HSE06 on r2SCAN geometries run on InGaZnO4 with an amorphous structure, Zn atom (neighbours O at 1.89, 1.91, 1.91 and 2.47 Å; nearest metal Ga at 2.92 Å; 4.52 Å from the defect) at an O vacancy holding one H (charge 0; as H on metal; the missing O was bonded to 3 In and 1 Zn; nearest metals Zn at 1.8 Å, In at 2.2 Å, In at 2.4 Å, In at 2.6 Å and Zn at 3.0 Å) (remark: not checked against measurements; a learned potential made the glass; it may ionize in a larger cell; the isotropic part lacks core polarization; this form is never the stable one in HSE06) finished: A_iso(⁶⁷Zn) = 18.0 MHz, principal ⁶⁷Zn HFCC (smallest in magnitude) = 14.5 MHz, principal value of A(⁶⁷Zn) with the second-largest magnitude = 15.4 MHz, ⁶⁷Zn hyperfine tensor eigenvalue of greatest magnitude = 24.2 MHz